Cu3Au-type Ni3Pt(111) surface, 4.2 Å slab by DFT (PBEsol) → mean nearest-neighbour distance 2.476 Å, film thickness (nucleus to nucleus) 2.072 Å, closest atom–atom distance 2.458 Å
Ag2Cu, (0001) film, roughly 13 Å in thickness, a {111} face of the cubic parent, outermost silver substituted with cadmium by DFT (PBEsol) → mean nearest-neighbour distance 2.706 Å, vertical height h between the lowest and highest atoms 11.19 Å, separation between a replacement atom and the closest atom in the rest of the thin film 2.804 Å
SrTe6Zr in Amm2, sheet, 2 layers thick by PBE+D3(BJ) → mean nearest-neighbour distance 3.065 Å, vertical height h between the lowest and highest atoms 21.84 Å, average interlayer spacing 12.66 Å
Al4CuPt(101) surface in P4/mmm, 13.4 Å slab by DFT (PBEsol) → mean nearest-neighbour distance 2.484 Å, film thickness (nucleus to nucleus) 11.35 Å, closest atom–atom distance 2.445 Å
Cs2HfS3(010) surface in P21/m, 3.9 Å slab by DFT (PBEsol) → mean nearest-neighbour distance 2.713 Å, film thickness (nucleus to nucleus) 3.628 Å, closest atom–atom distance 2.336 Å
CdZnO2 in R3m, (11-20) surface, 6.7 Å film by DFT (PBEsol) → mean nearest-neighbour distance 1.956 Å, film thickness (nucleus to nucleus) 5.464 Å, closest atom–atom distance 1.856 Å
CrSn2(0001) surface in P6422, 5.0 Å slab by DFT (PBEsol) → mean nearest-neighbour distance 2.816 Å, film thickness (nucleus to nucleus) 2.775 Å, closest atom–atom distance 2.816 Å
antifluorite GeMg2(111) surface, 3.7 Å slab by DFT (PBE) → mean nearest-neighbour distance 2.737 Å, film thickness (nucleus to nucleus) 1.575 Å, closest atom–atom distance 2.737 Å
rutile HfO2(001) surface, 4.8 Å slab by DFT (PBEsol) → mean nearest-neighbour distance 1.983 Å, film thickness (nucleus to nucleus) 3.067 Å, closest atom–atom distance 1.964 Å
Si6TaVW(110) surface in I4mm, 9.0 Å slab by DFT (PBEsol) → mean nearest-neighbour distance 2.537 Å, film thickness (nucleus to nucleus) 7.021 Å, closest atom–atom distance 2.424 Å
Rh3Te4 in C2/m, (001) surface, 11.8 Å film by DFT (PBEsol) → mean nearest-neighbour distance 2.580 Å, film thickness (nucleus to nucleus) 10.94 Å, closest atom–atom distance 2.550 Å
GeNiSi, (110) film, around 8 angstroms thick, outermost silicon swapped out for iron by DFT (PBEsol) → mean nearest-neighbour distance 2.325 Å, vertical height h between the lowest and highest atoms 5.973 Å, separation between a replacement atom and the closest atom in the rest of the thin film 2.427 Å
FeNiSi4 in R-3m, (11-20) surface, 3.8 Å film by DFT (PBE) (remark: doubtful) → mean nearest-neighbour distance 2.308 Å, film thickness (nucleus to nucleus) 2.104 Å, closest atom–atom distance 2.282 Å
HfN2Ti(100) surface in P4/nmm, 9.4 Å slab by DFT (PBE) → mean nearest-neighbour distance 2.099 Å, film thickness (nucleus to nucleus) 7.812 Å, closest atom–atom distance 2.005 Å
β-Sn3N4 in P63/m, (0001) surface, 3.5 Å film by DFT (PBE) → mean nearest-neighbour distance 2.037 Å, film thickness (nucleus to nucleus) 3.024 Å, closest atom–atom distance 2.023 Å
BiCuOTe(100) surface in P4/nmm, 4.0 Å slab by DFT (PBEsol) → mean nearest-neighbour distance 2.259 Å, film thickness (nucleus to nucleus) 2.424 Å, closest atom–atom distance 2.102 Å